| Crystal | Space group | Case | Theory | Remark | Result |
|---|---|---|---|---|---|
| non-crystalline In–Ga–Zn oxide with [In]:[Ga]:[Zn] = 1:1:4 | - | O atom (of those within 4 Å) whose 1s level changes most at interstitial H (charge -1) | HSE06 ΔSCF on r²SCAN geometries | not checked against measurements; a learned potential made the glass; without the cell's charged background, about 0.2 eV higher per unit of positive charge; some sites include a lasting rearrangement of the glass; most sites probably have a lower form | average O 1s chemical shift from the mean oxygen binding energy in the defect-free film (16 sites) -0.40 eV; O 1s BE shift vs. the defect-free film's O mean (lowest of 16 sites) -1.09 eV; highest O 1s core-level shift among 16 sites, relative to the mean O 1s binding energy of the defect-free film 0.86 eV; O 1s XPS binding energy shift from the oxygen average of the defect-free film, mean of the 3 sites coordinated to 1 In and 2 Zn -0.94 eV; O 1s XPS binding energy shift from the oxygen average of the defect-free film, mean of the 3 sites coordinated to 1 In and 3 Zn -0.59 eV |
| Si-Si bond cleavage in SiH2(OH)-SiH2OH (a cluster model of silicon) by HF2⁻ in aqueous solution | - | 3 additional explicit H₂O, etchant at 1 mol L⁻¹, associative reaction path | ωB97M-V/C-PCM//B3LYP-D4 | this method missed its lab check | Gibbs energy change ΔG for forming the prereaction complex from the separated reactants at 25 °C 10.4 kJ/mol; ΔG(separated reactants → TS1) for Si-F formation with 2 H transfers at 25 °C 45.2 kJ/mol; free-energy difference at 25 °C (first intermediate, an adduct, minus separated reactants) 21.2 kJ/mol; ΔG‡ of TS2 (Si–Si scission, 25 °C) measured from the separated reactants 63.2 kJ/mol; Gibbs free energy change at 25 °C from the separated reactants to the second intermediate, with the bond broken and a new group bonded to the central atom 45.6 kJ/mol; Gibbs energy ΔG of the post-reactive complex relative to the reactants at infinite separation (25 °C) -136.3 kJ/mol |
| oxygen vacancy with 2 incorporated hydrogen atoms near the interface of amorphous Al2O3 on amorphous InGa3Zn2O8 | - | 1.1 angstroms inside the InGa3Zn2O8 (amorphous) from interface 1 | HSE | one site in one model; a lower structure may be missing; the passivant doesn't stay bonded at the defect; includes a wider rearrangement of the stack; not checked against measurements | passivation energy with respect to molecular H2 for EF at midgap of amorphous InGa3Zn2O8 (exothermic < 0) -2.51 eV |
| a single Co adatom on Mo(110) with Si in a quarter of its top layer | - | - | GGA-PBEsol | not checked against measurements; functionals disagree on its spin; the added element's arrangement is assumed | lowest hopping diffusion barrier 0.787 eV; surface exchange barrier 0.647 eV |
| hexagonal La2O3 | - | substitutional zirconium impurity at the lanthanum site, spin-polarized, total moment 1 μB at charge state 0 and 0 μB at charge state -1 | r²SCAN | the host also self-traps holes; such energies were too low in their lab check | Eem for hole capture at q = -1 (vertical, if radiative) 3.33 eV |
| polar orthorhombic (Pca21) Hf0.5Zr0.5O2 with Ge on 6.25% of the cation sites and uncompensated vacancies on 1.56% of the O sites | - | stress-free, one quasi-random Hf15Zr15Ge2O63 cell | r²SCAN+rVV10 | - | ρ 8.049 g/cm3; effective polar phonon wavenumber 298 cm⁻¹ |
| amorphous ternary oxide containing gallium and zinc in a mole ratio of 2 to 1 | - | O atom (bonded to 2 Ga and 1 Zn; 3.80 Å from the defect) at an O vacancy (charge 0; the missing O was bonded to 1 Ga and 2 Zn; nearest metals Zn at 1.3 Å, Ga at 1.8 Å, Zn at 2.8 Å, Ga at 3.0 Å and Zn at 3.1 Å) | HSE06 on r²SCAN geometries | such values missed their lab check; a learned potential made the glass; includes a lasting rearrangement of the glass | ¹⁷O quadrupole coupling C_Q (eQV_zz/h) 4.86 MHz |
| CH3CCH adsorbed on the Co/Si-terminated CoSi2(110) surface | - | - | detailed balance with unit sticking on RPBE//rev-vdW-DF2 | the same calculation in rev-vdW-DF2 missed its lab check on binding energies | log10 of the thermal desorption rate constant k_des in s⁻¹ at 200 °C 0.7; log10 of the thermal desorption rate constant k_des in s⁻¹ at 300 °C 3.6; log10 of the thermal desorption rate constant k_des in s⁻¹ at 400 °C 5.7 |
| amorphous Si3N4 with 4.3 NH2 and 4.3 NH per nm² | - | reaction BuCCH → C6H10* (in which the surface's Si-N bond parts; BuCCH = 1-hexyne), 1.16 nm² cell, gas at 10 Pa | transition-state theory on optB88-vdW//r²SCAN+rVV10 | r2SCAN+rVV10 missed its lab check on sticking probabilities; its edge-sharing tetrahedra may be unusually reactive; one patch of a glass that a learned potential made; the slab has a lower form; with estimated vibrations | log10 of the site-normalized net reaction rate in s⁻¹ at 150 °C, with competing channels neglected -19.0; log10 of the site-normalized net reaction rate in s⁻¹ at 250 °C, with competing channels neglected -15.6; log10 of the site-normalized net reaction rate in s⁻¹ at 350 °C, with competing channels neglected -13.2; log10 of the site-normalized net reaction rate in s⁻¹ at 450 °C, with competing channels neglected -11.5 |
| gas-phase reaction CH2CHCHCCCH2 → CH2CCHCCCH2 + H | - | - | rev-vdW-DF2//PBE0-D3(BJ) | not checked against measurements | reaction enthalpy at 298 K 379.7 kJ/mol |
| gaseous ZnF(OH) | - | name: fluoro(hydroxo)zinc | ωB97X-D3(BJ) | - | Zn-F internuclear distance 1.744 Å; Zn-O internuclear distance 1.762 Å; angle between the Zn–F and Zn–O bonds 176 deg |
| polar orthorhombic Hf0.5Zr0.5O2 with Si substituting for 6.25% of the cations | - | -2% biaxially strained (001) film, disorder represented by a single Hf15Zr15Si2O64 SQS, concerted polarization flip via Pbcm as the oxygens pass between cations from one side of their plane to the other | r²SCAN+rVV10 | - | mean anion displacement between the two polarization states, relative to the cations 0.806 Å; effective charge of an anion over its travel -2.00 e |
| ZrB2 | No. 191 | vacancy-mediated tungsten diffusion, occupying the Zr lattice site, associated with a missing Zr atom | r²SCAN | not checked against measurements; activation energies built on it missed their lab check | in-plane migration barrier, (001) plane 6.70 eV; upper-bound activation energy for migration in three dimensions 8.42 eV; highest saddle-point energy for solute jumps, relative to the most stable solute–vacancy pair 6.70 eV |
| single gas-phase pair of neutral As and Hf atoms | - | lowest state found, φ defined by V(r) = (Z_1Z_2e²/4πε_0r)φ(r) | scalar-relativistic r²SCAN | not checked against measurements; lacks spin-orbit coupling, which matters here | Coulomb screening factor for atoms 1 Å apart 0.00534; Coulomb screening factor for atoms 1.1 Å apart 0.00371; Coulomb screening factor for atoms 1.2 Å apart 0.00258; Coulomb screening factor for atoms 1.3 Å apart 0.00180; Coulomb screening factor for atoms 1.4 Å apart 0.00124; Coulomb screening factor for atoms 1.5 Å apart 0.000825 |
| W at the [1-210](10-13) STGB in hcp Ru (tilt axis [1-210], boundary plane (10-13)) | - | one solute per 0.67 nm² of GB, occupying the most loosely packed Ru site | r²SCAN | this method missed its lab check | solute segregation energy, referenced to a substitutional site in bulk Ru (negative values favour segregation) -0.28 eV |
| alpha-quartz SiO2 | P3221 | vacancy of Si next to interstitial H, charge -1, C1 symmetry, local vibrational mode: the 3rd highest of 3, mainly a stretch of O-O, in a phonon gap | PBEsol at r²SCAN's lattice | its lab check passed, but had no case like this; may depend on the cell's size and k-points | harmonic vibrational frequency 964 cm⁻¹ |
| clean monoclinic HfO2(-111) slab | - | surface Hf atom (bonded to 6 O and H; 1.1 Å below the adsorbate-free surface's top heavy atom) beside intact adsorbed B2H6, at a coverage of 0.76/nm² | HSE06 ΔSCF on r²SCAN+rVV10 geometries | its lab check passed, but had no case like this; at best metastable, as a reacted form is lower; less sure for a transition metal in a compound | EB(Hf 4f7/2) − EB(substrate Hf 4f7/2) 0.25 eV |
| wurtzite GaN | - | complex formed by a substitutional phosphorus impurity at the nitrogen site and a substitutional phosphorus impurity at the nitrogen site, charge 0, atom: P with 4 Ga at 2.19 to 2.21 Å, part of the defect | r²SCAN | - | ground-state Bader charge of P -1.03 e |
| bare Si(100) slab with p(2×2) dimer buckling | - | C atom (in C4H10AlO; bonded to 3 H and C; one of 2 alike) of reacted AlMe2(OiPr) (split into C4H10AlO (on Si) and CH3 (on Si)), at a coverage of 0.85/nm² | r²SCAN on r²SCAN+rVV10 geometries | other products may be lower | Bader charge on C in the ground state 0.07 e; Bader charge on core-ionised C, counting the hole's positive charge -1.13 e; ΔN_Bader of the adsorbate (core-hole state minus ground state, overestimates charge transfer) 0.18; max–min spread in initial-state C 1s chemical shifts among like atoms 0.33 eV |
| Al2Lu | No. 227 | aluminum self-interstitial, near-⟨10-1⟩ Al-Al split interstitial on the Al site | r²SCAN | - | ΔV_rel, 96-site supercell 27.2 Å³; Bader charge of the Al interstitial -0.86 e |
| non-crystalline InGaZnO4 | - | O atom (bonded to 3 In; 3.68 Å from the defect) at interstitial H (charge -1; as a hydroxyl; nearest metals Zn at 2.5 Å, Zn at 2.6 Å, In at 2.6 Å, In at 2.8 Å and Ga at 2.9 Å) | r²SCAN | such values missed their lab check; a learned potential made the glass; metals trap two of the electrons, and in HSE06 such forms are almost never as stable as charge +1; includes a lasting rearrangement of the glass | ¹⁷O quadrupole coupling C_Q (eQV_zz/h) 5.33 MHz; quadrupolar asymmetry parameter ηQ 0.78 |
| non-crystalline In–Ga–Zn oxide with [In]:[Ga]:[Zn] = 2:1:1 | - | Ga atom (bonded to 4 O at 1.84 to 1.86 Å), defect-free, melt-quenched sample 3 | LAK on r²SCAN geometries | such values missed their lab check; a learned potential made the glass | ⁷¹Ga quadrupole coupling C_Q (eQV_zz/h) -10.1 MHz |
| free-standing slab model of the anatase (I41/amd) TiO2 (101) surface containing 4 cation layers | - | 2×1 in-plane cell, uptake of 5 H2O per face per 39 Å² | r²SCAN+rVV10 | the same calculation in HSE06 missed its lab check; some molecules are loosely bound and turn easily; sensitive to the arrangement of H; the k-mesh can miss a band edge | E_vac − E_VBM(bulk) averaged over both surfaces 6.95 eV |
| hydroxylated β-Ga2O3(010) surface (5.8 terminal OH nm⁻², 5.8 bridging OH nm⁻²) | - | reaction OH* + aniline → NHPh* + H2O (surface group's replacement), 1.37 nm² surface cell | transition-state theory on r²SCAN+rVV10 | not checked against measurements; a higher saddle may lie on the way; the barrier may be largely the molecule's release from another site; the products lie above the transition state | log10 k_ads→TS (k in s⁻¹) at 100 °C 0.8; log10 k_ads→TS (k in s⁻¹) at 200 °C 3.4; log10 k_ads→TS (k in s⁻¹) at 300 °C 5.1; log10 k_ads→TS (k in s⁻¹) at 400 °C 6.3 |
| solid Y2(C5H4Me)4(OiPr)2 | - | molecular crystal, sp. gr. P21/c, Z(primitive) = 2 | rev-vdW-DF2 | - | ρ 1.435 g/cm3; cell edge length parallel to the unique axis 12.164 Å |
| polar orthorhombic (Pca21) ZrO2 with Y on 6.25% of the cation sites, Ti on 3.12% of the cation sites and compensating vacancies on 1.56% of the O sites | - | stress-free, one quasi-random Zr29Y2TiO63 cell, single domain, axis 1 the long one and 3 along the polarization as counted from fluorite | DFT-LDA | not checked against measurements; functionals disagree widely | effective piezoelectric coefficient d33,f of a clamped film along c -4.02 pm/V |
| 3-atom Au cluster on the W(110) surface | - | lowest-energy geometry found, no chemical reaction with the support | r²SCAN+rVV10 | this method missed its lab check | energy per atom to break the cluster up completely into isolated adatoms on the surface 0.03 eV; energy cost of splitting off one atom as an isolated adatom 0.03 eV; E_f/atom, referenced to the bulk metal -0.42 eV; binding energy per atom relative to free atoms (positive = bound) 4.24 eV |
| HfO2 (polar orthorhombic, No. 29) doped with Lu and Ta on 3.12% and 3.12% of the cation sites respectively | - | cell and ions relaxed to zero stress, single Hf30LuTaO64 SQS cell, single-domain state, 1 along the long axis, 3 along P measured from the fluorite phase | GGA-PBEsol | not checked against measurements | C44 90 GPa; C55 91 GPa; C66 132 GPa |
| tetragonal HfO2 in P42/nmc with Al at 6.25% and Sc at 6.25% of the cation sites and O vacancies at 3.12% of the O sites for charge neutrality | - | unstressed, disorder represented by a single Hf28Al2Sc2O62 quasirandom cell | HSE06 on r²SCAN+rVV10 geometries | not checked against measurements; the tetragonal cell is distorted, and is tetragonal only on average | calculated electronic band gap (counting any defect levels) 5.98 eV |
| aqueous cleavage of the Si-H bond of Si(SiH3)(PH2)(OH)-H (a cluster model of silicon with phosphorus) by HF | - | with 3 extra explicit water molecules and 1 M etchant, via an associative route other than the lowest route identified | PBE0-D3(BJ)/SMD//B3LYP-D4 | this method missed its lab check; a structure keeps a stray imaginary mode | activation free energy at 25 °C (largest rise from the reactants or any earlier minimum) 65.0 kJ/mol |
| atomic P on the Al-terminated Al3Ta(110) surface | - | 1.4 P atoms/nm², most stable site | rev-vdW-DF2 | - | largest host-lattice atomic displacement u_max 0.24 Å; host deformation energy 0.30 eV |
| zinc-blende AlAs | F-43m | Sb on Al's site, charge +2, no free-carrier scattering, 1e20 defects/cm³ | r²SCAN + T-matrix and Boltzmann transport | this method missed its lab check on dopants that give free carriers; the defect's scattering is probably a little low | lattice contribution to thermal conductivity at 300 K including boundary scattering with Lb = 20 nm 6.88 W/(m K); lattice contribution to thermal conductivity at 300 K including boundary scattering with Lb = 100 nm 14.0 W/(m K); lattice contribution to thermal conductivity at 300 K including boundary scattering with Lb = 1000 nm 23.7 W/(m K) |